| Crystal | Symmetry | System | Theory | Result |
|---|---|---|---|---|
| Hf5Sn4 | P63/mcm | - | r2SCAN | lattice constant a 8.725 Å; lattice constant c 5.891 Å |
| hexagonal Cu1 Hf3 Pd2 Zn3 | P-62m | indium substitutional on zinc (InZn), 11.1% In-doped | PBEsol | density of states within about 0.4 eV of the Fermi level 0.578 states/eV per atom |